We ran HSE on a Si_Ge center (site 3 of 5) in ZnTi₄Ge₇ in I4̄m2 (doped with 7.14% silicon) and found that its density of states within about 0.4 eV of the Fermi level is 0.311 states/eV per atom.
We ran LDA on a neutral Ga-on-Si antisite (4-fold site) in La2Ni4GaSi3 in P-4m2 (30-atom cell) and found that its density of states within about 0.4 eV of the Fermi level is 0.730 states/eV per atom.
We ran GGA-PBEsol on Nb₄O₅ in P4₂/nmc and found that its density of states within about 0.4 eV of the Fermi level is 0.310 states/eV per atom.
When a neutral V_Se center (site 4 of 8) in MoWNb₂Se₈ in P3m1 (cell size N_atoms = 36) is calculated with r²SCAN, the density of states within about 0.4 eV of the Fermi level is 0.406 states/eV per atom.
When the (110) surface of Nb5Mn4Ru in P4/mmm (4.3 Å film) is calculated with r²SCAN (remark: doubtful), the work function is 4.26 eV.
We ran MACE-MPA-0 (machine-learned potential) on the (100) surface of SrPdZnGe2 in I-4m2 (8.5 Å film) and found that its surface energy is 0.83 J/m2.
When a neutral Sr_La center (site 1 of 2) in La₃Sr₃Si₄ in C2 (30-atom supercell, elemental reference states) is calculated with HSE (remark: doubtful: it includes the strain energy of another functional's geometry), the defect formation energy is 0.99 eV.
When a (010)-oriented TlThTe₂Br surface in P2₁/m (film thickness 6.7 Å) is calculated with PET-OMat-S (machine-learned potential), the surface energy is 0.28 J/m2.